Relaxed structures from a DFT study of Ru(acac)(CO)2 adsorbed on Al/Ru-terminated RuAl(110)

They can include metastable forms and reference structures, such as a clean host or a free molecule. Learned potentials proposed many of the starting structures, and made any amorphous part.

A slab (Al56C7H7O4Ru57), relaxed in rev-vdW-DF2 with the first 56 atoms held:
131
Lattice="14.6617 0 0 -4.8872 12.0953 0 0 0 25" pbc="T T F"
Al 3.665 0 6
Al 10.996 0 6
Ru 1.222 0.864 6
Ru 8.553 0.864 6
Al 6.109 1.728 6
Al 13.44 1.728 6
Ru 3.665 2.592 6
Ru 10.996 2.592 6
Al 1.222 3.456 6
Al 8.553 3.456 6
Ru -1.222 4.32 6
Ru 6.109 4.32 6
Al 3.665 5.184 6
Al 10.996 5.184 6
Ru 1.222 6.048 6
Ru 8.553 6.048 6
Al -1.222 6.912 6
Al 6.109 6.912 6
Ru 3.665 7.776 6
Ru 10.996 7.776 6
Al 1.222 8.639 6
Al 8.553 8.639 6
Ru -1.222 9.503 6
Ru 6.109 9.503 6
Al -3.665 10.367 6
Al 3.665 10.367 6
Ru 1.222 11.231 6
Ru 8.553 11.231 6
Al 0 0 8.116
Al 7.331 0 8.116
Ru 4.887 0.864 8.116
Ru 12.218 0.864 8.116
Al 2.444 1.728 8.116
Al 9.774 1.728 8.116
Ru 0 2.592 8.116
Ru 7.331 2.592 8.116
Al 4.887 3.456 8.116
Al 12.218 3.456 8.116
Ru 2.444 4.32 8.116
Ru 9.774 4.32 8.116
Al 0 5.184 8.116
Al 7.331 5.184 8.116
Ru -2.444 6.048 8.116
Ru 4.887 6.048 8.116
Al 2.444 6.912 8.116
Al 9.774 6.912 8.116
Ru 0 7.776 8.116
Ru 7.331 7.776 8.116
Al -2.444 8.639 8.116
Al 4.887 8.639 8.116
Ru 2.444 9.503 8.116
Ru 9.774 9.503 8.116
Al 0 10.367 8.116
Al 7.331 10.367 8.116
Ru -2.444 11.231 8.116
Ru 4.887 11.231 8.116
Al 3.662 0 10.203
Al 10.998 0.001 10.199
Ru 1.222 0.865 10.211
Ru 8.54 0.87 10.207
Al 6.105 1.713 10.212
Al 13.44 1.736 10.202
Ru 3.658 2.589 10.21
Ru 10.998 2.608 10.219
Al 1.217 3.452 10.211
Ru -1.222 4.329 10.211
Ru 6.107 4.287 10.198
Al 3.67 5.189 10.217
Al 10.994 5.178 10.222
Ru 1.223 6.038 10.211
Ru 8.555 6.06 10.229
Al -1.212 6.917 10.207
Al 6.086 6.9 10.215
Ru 3.663 7.771 10.23
Ru 11.008 7.78 10.201
Al 1.219 8.629 10.204
Al 8.567 8.655 10.215
Ru -1.222 9.507 10.21
Ru 6.124 9.49 10.234
Al -3.664 10.369 10.211
Al 3.669 10.367 10.197
Ru 1.215 11.224 10.208
Ru 8.558 11.24 10.213
Al 8.575 3.455 10.285
Al 7.309 5.137 12.167
Al 0.015 0 12.349
Ru 4.869 0.868 12.293
Ru 12.244 0.864 12.296
Al 2.431 1.743 12.347
Al 9.815 1.709 12.271
Ru -0.015 2.586 12.309
Al 4.887 3.461 12.318
Al 12.215 3.478 12.32
Ru 2.439 4.325 12.292
Al 0 5.185 12.344
Ru -2.437 6.071 12.289
Al 2.427 6.921 12.345
Al 9.794 6.935 12.309
Ru 0.001 7.783 12.309
Al -2.439 8.653 12.345
Al 4.853 8.678 12.324
Ru 2.418 9.521 12.291
Ru 9.8 9.52 12.298
Al -0.015 10.374 12.345
Ru -2.436 11.247 12.306
Ru 4.881 11.244 12.287
Al 2.431 12.087 12.322
Ru 7.343 2.548 12.428
Ru 7.32 7.806 12.419
Al 7.333 10.378 12.351
Ru 9.776 4.284 12.511
Ru 4.856 6.109 12.469
Ru 6.777 5.901 14.346
O 8.864 5.121 14.386
C 7.503 7.803 14.393
C 8.053 2.804 14.548
C 4.864 6.424 14.496
C 9.142 3.816 14.558
H 8.434 1.809 14.81
C 6.777 3.044 15.164
H 11.118 4.259 15.328
H 10.677 2.525 15.404
O 6.275 4.209 15.365
O 4.114 6.704 15.37
O 7.836 8.394 15.368
H 6.382 0.929 15.459
C 10.298 3.551 15.505
H 4.95 1.999 15.616
C 6.027 1.907 15.807
H 9.936 3.688 16.541
H 6.175 1.975 16.898

A slab (Al56C7H7O4Ru57), relaxed in rev-vdW-DF2 with the first 56 atoms held:
131
Lattice="14.6617 0 0 -4.8872 12.0953 0 0 0 25" pbc="T T F"
Al 3.665 0 6
Al 10.996 0 6
Ru 1.222 0.864 6
Ru 8.553 0.864 6
Al 6.109 1.728 6
Al 13.44 1.728 6
Ru 3.665 2.592 6
Ru 10.996 2.592 6
Al 1.222 3.456 6
Al 8.553 3.456 6
Ru -1.222 4.32 6
Ru 6.109 4.32 6
Al 3.665 5.184 6
Al 10.996 5.184 6
Ru 1.222 6.048 6
Ru 8.553 6.048 6
Al -1.222 6.912 6
Al 6.109 6.912 6
Ru 3.665 7.776 6
Ru 10.996 7.776 6
Al 1.222 8.639 6
Al 8.553 8.639 6
Ru -1.222 9.503 6
Ru 6.109 9.503 6
Al -3.665 10.367 6
Al 3.665 10.367 6
Ru 1.222 11.231 6
Ru 8.553 11.231 6
Al 0 0 8.116
Al 7.331 0 8.116
Ru 4.887 0.864 8.116
Ru 12.218 0.864 8.116
Al 2.444 1.728 8.116
Al 9.774 1.728 8.116
Ru 0 2.592 8.116
Ru 7.331 2.592 8.116
Al 4.887 3.456 8.116
Al 12.218 3.456 8.116
Ru 2.444 4.32 8.116
Ru 9.774 4.32 8.116
Al 0 5.184 8.116
Al 7.331 5.184 8.116
Ru -2.444 6.048 8.116
Ru 4.887 6.048 8.116
Al 2.444 6.912 8.116
Al 9.774 6.912 8.116
Ru 0 7.776 8.116
Ru 7.331 7.776 8.116
Al -2.444 8.639 8.116
Al 4.887 8.639 8.116
Ru 2.444 9.503 8.116
Ru 9.774 9.503 8.116
Al 0 10.367 8.116
Al 7.331 10.367 8.116
Ru -2.444 11.231 8.116
Ru 4.887 11.231 8.116
Al 3.677 0.009 10.201
Ru 1.229 0.874 10.214
Ru 8.543 0.857 10.213
Al 6.105 1.721 10.203
Al 13.433 1.728 10.226
Ru 3.673 2.601 10.207
Ru 11.01 2.585 10.211
Al 1.229 3.463 10.197
Al 8.56 3.463 10.197
Ru -1.216 4.322 10.212
Ru 6.106 4.311 10.206
Al 3.666 5.187 10.207
Al 10.989 5.185 10.2
Ru 1.22 6.047 10.209
Ru 8.539 6.056 10.221
Al -1.222 6.919 10.206
Al 6.092 6.9 10.198
Ru 3.641 7.773 10.193
Ru 11 7.783 10.233
Al 1.203 8.635 10.198
Al 8.575 8.648 10.227
Ru -1.226 9.513 10.208
Ru 6.112 9.495 10.229
Al -3.666 10.374 10.206
Al 3.676 10.38 10.22
Ru 1.228 11.223 10.208
Ru 8.536 11.252 10.242
Al 6.088 12.087 10.307
Al 9.774 1.74 12.248
Ru 4.897 0.875 12.305
Al 2.464 1.731 12.325
Ru 0.021 2.63 12.278
Ru 7.334 2.579 12.288
Al 12.213 3.447 12.317
Al 4.893 3.453 12.35
Ru 2.457 4.311 12.3
Ru 9.769 4.328 12.301
Al 7.315 5.136 12.338
Ru -2.422 6.017 12.292
Ru 4.88 6.045 12.3
Al 2.448 6.896 12.342
Al 9.812 6.902 12.35
Ru 7.349 7.677 12.273
Ru 0.012 7.769 12.311
Al -2.405 8.62 12.349
Al 4.856 8.631 12.252
Ru 2.418 9.473 12.279
Al 7.324 10.292 12.262
Al 0.018 10.363 12.337
Ru -2.382 11.227 12.277
Al -4.833 12.093 12.304
Al 2.425 12.079 12.332
Ru 12.274 0.872 12.429
Al 0.02 5.197 12.353
Ru 9.852 9.463 12.462
Ru 4.813 11.218 12.528
O 7.01 9.958 14.116
C 9.719 9.407 14.406
C 5.64 10.2 14.361
Ru 8.655 11.254 14.355
O 12.118 0.74 14.649
H 5.263 8.079 14.735
C 5.175 11.522 14.69
C 10.822 0.629 14.812
C 0.33 0.126 14.934
H 10.601 2.768 15.038
C 5.059 9.067 15.185
H 4.2 11.565 15.183
H 9.08 1.843 15.278
H 3.973 9.177 15.309
O 1.216 0.693 15.441
C 10.168 1.834 15.429
O 9.871 8.881 15.459
H 5.547 9.073 16.176
H 10.374 1.804 16.514

A slab (Al56C7H7O4Ru57), relaxed in rev-vdW-DF2 with the first 56 atoms held:
131
Lattice="14.6617 0 0 -4.8872 12.0953 0 0 0 25" pbc="T T F"
Al 3.665 0 6
Al 10.996 0 6
Ru 1.222 0.864 6
Ru 8.553 0.864 6
Al 6.109 1.728 6
Al 13.44 1.728 6
Ru 3.665 2.592 6
Ru 10.996 2.592 6
Al 1.222 3.456 6
Al 8.553 3.456 6
Ru -1.222 4.32 6
Ru 6.109 4.32 6
Al 3.665 5.184 6
Al 10.996 5.184 6
Ru 1.222 6.048 6
Ru 8.553 6.048 6
Al -1.222 6.912 6
Al 6.109 6.912 6
Ru 3.665 7.776 6
Ru 10.996 7.776 6
Al 1.222 8.639 6
Al 8.553 8.639 6
Ru -1.222 9.503 6
Ru 6.109 9.503 6
Al -3.665 10.367 6
Al 3.665 10.367 6
Ru 1.222 11.231 6
Ru 8.553 11.231 6
Al 0 0 8.116
Al 7.331 0 8.116
Ru 4.887 0.864 8.116
Ru 12.218 0.864 8.116
Al 2.444 1.728 8.116
Al 9.774 1.728 8.116
Ru 0 2.592 8.116
Ru 7.331 2.592 8.116
Al 4.887 3.456 8.116
Al 12.218 3.456 8.116
Ru 2.444 4.32 8.116
Ru 9.774 4.32 8.116
Al 0 5.184 8.116
Al 7.331 5.184 8.116
Ru -2.444 6.048 8.116
Ru 4.887 6.048 8.116
Al 2.444 6.912 8.116
Al 9.774 6.912 8.116
Ru 0 7.776 8.116
Ru 7.331 7.776 8.116
Al -2.444 8.639 8.116
Al 4.887 8.639 8.116
Ru 2.444 9.503 8.116
Ru 9.774 9.503 8.116
Al 0 10.367 8.116
Al 7.331 10.367 8.116
Ru -2.444 11.231 8.116
Ru 4.887 11.231 8.116
Al 10.985 0.002 10.212
Ru 1.238 0.873 10.203
Ru 8.536 0.866 10.21
Al 6.09 1.721 10.204
Al 13.46 1.73 10.181
Ru 3.657 2.594 10.209
Al 1.217 3.469 10.194
Al 8.554 3.467 10.215
Ru -1.245 4.311 10.249
Ru 6.096 4.309 10.199
Al 3.661 5.187 10.205
Ru 8.55 6.04 10.204
Ru 1.217 6.05 10.212
Al -1.225 6.902 10.232
Al 6.099 6.91 10.202
Ru 3.658 7.779 10.216
Ru 11.006 7.775 10.2
Al 1.224 8.639 10.214
Al 8.552 8.636 10.196
Ru -1.214 9.5 10.209
Ru 6.1 9.511 10.239
Al -3.656 10.372 10.198
Al 3.682 10.376 10.231
Ru 1.228 11.226 10.205
Ru 8.553 11.228 10.219
Al -1.213 12.094 10.202
Ru 11.021 2.62 10.26
Al 10.979 5.188 10.252
Al 9.729 1.773 12.188
Ru 4.888 0.851 12.304
Al 2.456 1.721 12.344
Ru 0.024 2.602 12.266
Ru 7.264 2.617 12.275
Al 4.839 3.466 12.336
Ru 2.42 4.327 12.298
Al -0.021 5.191 12.348
Al 7.255 5.216 12.299
Ru 12.199 6.02 12.338
Ru 4.856 6.065 12.302
Al 9.76 6.941 12.28
Ru 0.023 7.78 12.312
Ru 7.326 7.765 12.288
Al -2.42 8.614 12.336
Ru 2.461 9.504 12.296
Ru 9.808 9.488 12.28
Al 7.367 10.299 12.335
Al 0.034 10.355 12.344
Ru -2.396 11.21 12.296
Al -4.782 12.063 12.327
Al 2.453 12.084 12.329
Ru 12.393 0.748 12.351
Al 2.435 6.917 12.351
Al 4.892 8.664 12.365
Ru 9.653 4.405 12.512
Ru 4.967 11.281 12.499
Al 12.175 3.349 12.554
C 12.595 0.648 14.305
Ru 10.632 1.179 14.314
H -2.314 5.826 14.329
O 11.502 3.185 14.399
C 10.699 4.321 14.452
C 5.069 11.425 14.575
C 9.287 4.241 14.737
H 8.84 5.194 15.034
C 11.461 5.515 14.974
H 10.819 6.386 15.143
C 8.538 3.111 15.23
O 13.26 0.484 15.277
O 8.933 1.904 15.254
H 6.751 4.308 15.539
O 4.825 10.687 15.467
H 6.536 2.536 15.76
C 7.218 3.384 15.904
H 11.962 5.24 15.921
H 7.396 3.492 16.987

A slab (Al56C7H7O4Ru57), relaxed in rev-vdW-DF2 with the first 56 atoms held:
131
Lattice="14.6617 0 0 -4.8872 12.0953 0 0 0 25" pbc="T T F"
Al 3.665 0 6
Al 10.996 0 6
Ru 1.222 0.864 6
Ru 8.553 0.864 6
Al 6.109 1.728 6
Al 13.44 1.728 6
Ru 3.665 2.592 6
Ru 10.996 2.592 6
Al 1.222 3.456 6
Al 8.553 3.456 6
Ru -1.222 4.32 6
Ru 6.109 4.32 6
Al 3.665 5.184 6
Al 10.996 5.184 6
Ru 1.222 6.048 6
Ru 8.553 6.048 6
Al -1.222 6.912 6
Al 6.109 6.912 6
Ru 3.665 7.776 6
Ru 10.996 7.776 6
Al 1.222 8.639 6
Al 8.553 8.639 6
Ru -1.222 9.503 6
Ru 6.109 9.503 6
Al -3.665 10.367 6
Al 3.665 10.367 6
Ru 1.222 11.231 6
Ru 8.553 11.231 6
Al 0 0 8.116
Al 7.331 0 8.116
Ru 4.887 0.864 8.116
Ru 12.218 0.864 8.116
Al 2.444 1.728 8.116
Al 9.774 1.728 8.116
Ru 0 2.592 8.116
Ru 7.331 2.592 8.116
Al 4.887 3.456 8.116
Al 12.218 3.456 8.116
Ru 2.444 4.32 8.116
Ru 9.774 4.32 8.116
Al 0 5.184 8.116
Al 7.331 5.184 8.116
Ru -2.444 6.048 8.116
Ru 4.887 6.048 8.116
Al 2.444 6.912 8.116
Al 9.774 6.912 8.116
Ru 0 7.776 8.116
Ru 7.331 7.776 8.116
Al -2.444 8.639 8.116
Al 4.887 8.639 8.116
Ru 2.444 9.503 8.116
Ru 9.774 9.503 8.116
Al 0 10.367 8.116
Al 7.331 10.367 8.116
Ru -2.444 11.231 8.116
Ru 4.887 11.231 8.116
Al 3.653 0.002 10.209
Al 10.994 0.001 10.204
Ru 1.216 0.884 10.221
Ru 8.545 0.856 10.213
Al 6.102 1.722 10.195
Al 13.425 1.713 10.226
Ru 3.667 2.594 10.206
Ru 10.983 2.614 10.243
Al 1.233 3.473 10.198
Al 8.555 3.458 10.228
Ru -1.22 4.319 10.229
Ru 6.108 4.31 10.209
Al 3.668 5.185 10.209
Ru 8.556 6.029 10.209
Ru 1.233 6.073 10.195
Al -1.24 6.911 10.22
Al 6.114 6.907 10.201
Ru 3.668 7.772 10.208
Ru 11.005 7.79 10.216
Al 8.543 8.635 10.195
Al 1.231 8.654 10.197
Ru -1.216 9.503 10.212
Ru 6.099 9.503 10.211
Al -3.663 10.387 10.203
Al 3.652 10.358 10.202
Ru 1.21 11.233 10.205
Ru 8.544 11.232 10.234
Al 11.01 5.204 10.305
Al 9.756 6.905 12.248
Ru 4.903 0.855 12.302
Al 2.491 1.726 12.342
Al 9.757 1.678 12.306
Ru 0.086 2.545 12.273
Ru 7.283 2.575 12.279
Al 12.292 3.441 12.264
Al 4.87 3.462 12.343
Ru 2.44 4.331 12.3
Al 0.012 5.216 12.252
Al 7.331 5.171 12.314
Ru 4.902 6.044 12.3
Al 2.465 6.906 12.346
Ru 0.037 7.797 12.275
Ru 7.322 7.768 12.298
Al 4.872 8.614 12.349
Al -2.418 8.662 12.337
Ru 2.431 9.492 12.309
Ru 9.784 9.475 12.282
Al 7.334 10.332 12.346
Al -0.002 10.374 12.346
Ru -2.445 11.237 12.311
Ru 4.877 11.173 12.271
Al 2.442 12.068 12.323
Ru 9.748 4.267 12.425
Al 9.78 12.058 12.353
Ru 12.234 0.783 12.463
Ru -2.413 6.119 12.53
O 12.707 3.631 14.12
C 12.327 0.887 14.411
Ru 10.942 2.504 14.357
C -1.732 5.004 14.365
O 9.92 4.37 14.649
H 0.393 4.656 14.745
C 11.835 5.879 14.692
C 10.45 5.557 14.818
C 9.552 1.451 14.936
H 8.507 6.48 15.03
C -0.472 5.178 15.191
H -2.544 6.815 15.183
H -0.215 6.24 15.312
H 9.883 7.599 15.305
O 8.727 0.8 15.444
C 9.526 6.569 15.436
O 12.773 0.553 15.459
H -0.641 4.724 16.184
H 9.47 6.348 16.517
